Calculated properties

Calculations on an In atom (neighbours O at 2.01, 2.02, 2.13, 2.30 and 2.46 Å; nearest metal Zn at 3.18 Å; 3.83 Å from the defect) at interstitial H (charge +1; as a hydroxyl; nearest metals Ga at 2.3 Å, Ga at 2.7 Å, In at 2.8 Å, Zn at 2.9 Å and In at 3.0 Å) in melt-quenched amorphous InGaZnO4 (quench rate 3 K/ps) with HSE06 on r2SCAN geometries (remark: such values missed their lab check, which had only other elements; a learned potential made the glass; includes a lasting rearrangement of the glass) yield a ¹¹⁵In NMR quadrupolar coupling parameter C_Q of -342 MHz and an asymmetry parameter η of the electric field gradient tensor of 0.86. Calculations on an In atom (bonded to 6 O; 3.82 Å from the defect) at interstitial H (charge -1; as H on metal; nearest metals Zn at 1.8 Å, In at 1.8 Å, Zn at 3.0 Å, Ga at 3.0 Å and In at 3.0 Å) in amorphous In-Ga-Zn oxide (In:Ga:Zn = 2:1:2) with HSE06 on r2SCAN geometries (remark: such values missed their lab check, which had only other elements; a learned potential made the glass; usually not the lowest form at this charge; includes a lasting rearrangement of the glass) yield a ¹¹⁵In NMR quadrupolar coupling parameter C_Q of 196 MHz. Calculations on an In atom (bonded to 5 O; 3.76 Å from the defect) at an O vacancy holding one H (charge +1; as H on metal; the missing O was bonded to 1 In, 1 Ga and 2 Zn; nearest metals Zn at 1.9 Å, Zn at 2.0 Å, Ga at 2.9 Å, Ga at 3.0 Å and In at 3.7 Å) in amorphous indium gallium zinc oxide with an atomic ratio of In:Ga:Zn = 4:2:3 with HSE06 on r2SCAN geometries (remark: such values missed their lab check, which had only other elements; a learned potential made the glass; includes a lasting rearrangement of the glass) yield a ¹¹⁵In NMR quadrupolar coupling parameter C_Q of 258 MHz. Calculations on an In atom (bonded to 6 O; 3.80 Å from the defect) at an O vacancy (charge +2; the missing O was bonded to 1 In, 2 Ga and 1 Zn; nearest metals Ga at 2.4 Å, Zn at 2.5 Å, In at 2.5 Å, Ga at 2.8 Å and Ga at 3.6 Å) in amorphous indium gallium zinc oxide with an atomic ratio of In:Ga:Zn = 1:2:1 with HSE06 on r2SCAN geometries (remark: such values missed their lab check, which had only other elements; a learned potential made the glass) yield a ¹¹⁵In NMR quadrupolar coupling parameter C_Q of -92 MHz.